{"formula": "K₂PoTeO₆", "sg": "Fm-3m", "xc": "r2SCAN shifted to the HSE06 gap + SOC", "direct optical absorption coefficient α at λ = 589 nm [per μm]": 0.00, "limiting efficiency of a 0.5-micrometre-thick solar cell based on the direct absorption spectrum [%]": 1.7}
{"formula": "NiMn₂Se₄", "sg": "Fd-3m", "xc": "DFT (r2SCAN)", "EFG asymmetry parameter η at the Se site": 0.00}